PBEsol on r²SCAN+rVV10 geometries gives a shorted capacitor of polar (Pca21) Hf0.5Zr0.5O2 (111) between Rh(111) electrodes (6 cation planes thick, ordered alloy, fcc Rh strained to fit the film, abrupt single-domain model, polarization counted from cubic fluorite, with 1/2 O added for each outermost cation at its top interface) (remark: not checked against measurements; such voltages were far off in lab checks, mostly with the wrong sign) a built-in voltage Vbi (top minus bottom electron barrier, D = 0) of 0.44 V.